We ran DFT (r2SCAN) on Ti₅NbRh₄ in P4/mmm, #123 and found that its average Bader volume per Ti atom is 10.1 Å³, its average Bader volume per Nb atom is 20.4 Å³ and its average Bader volume per Rh atom is 20.3 Å³.

When CuSi in Immm is calculated with DFT (r2SCAN), the average Bader volume per Cu atom is 12.4 Å³ and the average Bader volume per Si atom is 15.2 Å³.